Calculated properties

SiH4* on TiSi2(131) (C54 phase, Si/Ti termination, cell with a < b < c); optB88-vdW//rev-vdW-DF2 (remark: the same calculation in rev-vdW-DF2 missed its lab check; some starts fell apart, so it may be short-lived); adsorption energy (negative if bound): -1.02 eV
amorphous 3:2:1 indium-gallium-zinc oxide, O atom (neighbours Ga at 1.82 Å (which has 4 O), Zn at 1.97 Å (4 O), In at 2.07 Å (5 O)), melt-quench model no. 2, without defects, 1 eV smearing, energy calibration from the experimental ZnO peak position; r²SCAN with half a core hole (remark: not checked against measurements; a learned potential made the glass); peak cross-section of the O K-edge absorption (1st of 3 peaks): 1.13 Mb; peak cross-section of the O K-edge absorption (2nd of 3 peaks): 1.13 Mb; peak cross-section of the O K-edge absorption (3rd of 3 peaks): 0.47 Mb